First-principles data

Task: estimate the MACE-MPA-0 (machine-learned potential) result for TaMo8 (I4/mmm) (at 4.5 GPa) (remark: without LO-TO splitting).
Answer: highest Γ-point phonon frequency 268 cm⁻¹

Task: estimate the GGA-PBEsol result for Mg2Cd3S3Te2 (R3m) (-1.6% uniaxial strain along [11-20]) (remark: without LO-TO splitting).
Answer: highest Γ-point phonon frequency 362 cm⁻¹